Computed values

| compound | symmetry | system | functional | remark | result |
|---|---|---|---|---|---|
| ordered Mg₀.₂Hg₀.₆Zn₀.₂Te | R3m, rhombohedral | (112̄0) surface, 9.1 Å thick | MS-B86bl | - | calculated smallest direct gap 1.146 eV |
| MoIrSi | Pnma, orthorhombic | neutral Si vacancy, 24-atom supercell | DFT (r2SCAN) | - | mean outward shift of the defect site's first shell of neighbours -0.148 Å; largest shift of a host atom 0.280 Å |
| BeCd₃Se₄ | P4̄3m, cubic | - | DFT (PBEsol) | - | formation energy -0.6 eV per atom |
| ThNI | P4/nmm, tetragonal | two-dimensional structure, N = 2 layers | r2SCAN+D3(BJ) | - | mean distance to the nearest neighbour 2.738 Å; height between the outermost atoms 15.62 Å; mean spacing of the layers 9.348 Å |
| BaPtMnGa | Cm, monoclinic | - | DFT (r2SCAN) | - | magnetic moment 1.0 μB per atom |
| Mg₆Pd₂Zn | P3̄m1, trigonal | (112̄0) surface, 9.2 Å thick | hybrid DFT (HSE06) | doubtful | density of states within about 0.2 eV of the Fermi level 0.321 states/eV per atom |
| Mg₃Cd₃S₄Te₂ | P3m1, trigonal | Br at the Te position (next to 3 Cd and 1 Mg), 1/8 substitution | PBEsol+D3(BJ) | doubtful: it includes the strain energy of another functional's geometry | substitution energy -0.6 eV |
| YV6Sn6 | P6/mmm | - | hybrid DFT (HSE06) | - | density of states within about 0.4 eV of the Fermi level 0.379 states/eV per atom |
| V₂Al₃ | P4₁32, cubic | (001) surface, 8.3 Å thick | hybrid DFT (HSE06) | - | density of states within about 0.2 eV of the Fermi level 0.541 states/eV per atom |
| NaBaCoH₆ | F4̄3m, cubic | Y at the Ba position, 1/4 substitution | DFT (r2SCAN) | - | lattice constant a 7.359 Å; mean distance from the doped site to its 12 nearest neighbours 2.403 Å; change in volume per atom -8.269 % |
| ZrTeHI | R3m | sheet, 1 layer | DFT (LDA) | - | hole mass (harmonic mean over directions) 0.711 m_e |
| Ca₆Au₅Cu | Cmmm, orthorhombic | neutral antisite Ca on the Au sublattice (site 1 of 3), 36-atom supercell, referenced to the pure elements | WC | doubtful: it includes the strain energy of another functional's geometry | formation energy 1.6 eV |
| Fe₂Co₃Ge | P3̄m1, trigonal | (101̄0) surface, 3.4 Å thick | DFT (PBEsol) | - | density of states within about 0.2 eV of the Fermi level 0.974 states/eV per atom; spin polarisation near the Fermi level -59.60 % |
| BaAg₄Sb₂ | P4₂/mnm, tetragonal | (001) surface, 11.2 Å thick | r2SCAN+SOC | - | density of states within about 0.2 eV of the Fermi level 0.216 states/eV per atom |
| Ti₈Nb | I4/mmm, tetragonal | (001) surface, 6.0 Å thick | hybrid DFT (HSE06) | - | density of states within about 0.2 eV of the Fermi level 1.198 states/eV per atom |
| BaPtGa₃ | I4mm, tetragonal | (100) surface, 13.4 Å thick | DFT (PBEsol) | - | density of states within about 0.2 eV of the Fermi level 0.598 states/eV per atom |
| Zr₃MoC₂N₂ | P1, triclinic | neutral C vacancy (next to 1 Mo and 5 Zr), 32-atom supercell, referenced to the pure elements | hybrid DFT (HSE06) | doubtful: it includes the strain energy of another functional's geometry | formation energy 1.4 eV |
| Ni3Ge | I4/mmm | (100) surface, 7.2 Å film | DFT (PBEsol) | - | work function 4.9 eV |
| InNbO₃ | - | neutral In vacancy in a sheet, 30-atom supercell | MS0 | doubtful: differences from other cells or methods may come from unequal k-meshes, smearings or other settings | largest spin moment on one atom 0.395 μB |
| Pb₄SnS₃Se₂ | Imm2, orthorhombic | (100) surface, 8.4 Å thick | DFT (r2SCAN) | - | electron affinity 3.4 eV |
| InGaAl4Sb6 | Pm | - | DFT (r2SCAN) | - | lattice constant a 7.635 Å; lattice constant b 4.407 Å; lattice constant c 10.79 Å |
| Mg₄Au₂Sn | R3̄m, rhombohedral | In at the Sn position, 1/4 substitution | OFR2 | - | density of states within about 0.4 eV of the Fermi level 0.338 states/eV per atom |
| SrYPb6 | Fm-3m | Ga substituting for Pb, 1 in 24 | MACE-MPA-0 (machine-learned potential) | - | substitution energy 0.1 eV |
| Sc5Ni4Zn | P4/mmm | (110) surface, 8.9 Å film | SevenNet-0 (machine-learned potential) | - | surface energy 1.1 J/m² |